Computed values

YCuSn (F-43m) / PBE / average volume per atom 22.7 A^3/atom
Li2GeS3 (Cmc21) / r2SCAN+rVV10 / theoretical density 2.51 g cm⁻³ / energy above the convex hull of competing phases -20 meV per atom / atomisation energy per atom 3.78 eV atom⁻¹